compound	space group	system	functional	remark	result
rutile GeO2	P42/mnm	vacancy of O next to a vacancy of O, charge 0, atom: Ge with 3 O at 1.87 to 1.96 Å, 1.3 Å from the defect	PBEsol ΔSCF on r2SCAN geometries	such values missed their lab check	Ge 2p core-level binding energy shift from the defect-free crystal -0.76 eV
amorphous Si3N4 with 4.3 NH2 and 4.3 NH per nm²	-	reaction N-H* + Hf(NMe2)4 → N-Hf(NMe2)3* + HNMe2 (Hf(NMe2)4 = tetrakis(dimethylamido)hafnium) at a full inhibitor layer of pivalic acid (bound by tBuCOOH + NH2* → C5H9O2* + NH3; 3.4 per nm²), 1.16 nm² cell, gas at 10 Pa	transition-state theory on ωB97M-V//r2SCAN+rVV10	not checked against measurements; from a constrained structure, not a true saddle; its edge-sharing tetrahedra may be unusually reactive; one patch of a glass that a learned potential made; the final products' energy is unknown; the slab has a lower form; with estimated vibrations	base-10 logarithm of the per-site net rate in s⁻¹ at 150 °C, assuming no competing reactions -104.8; base-10 logarithm of the per-site net rate in s⁻¹ at 250 °C, assuming no competing reactions -86.1; base-10 logarithm of the per-site net rate in s⁻¹ at 350 °C, assuming no competing reactions -73.3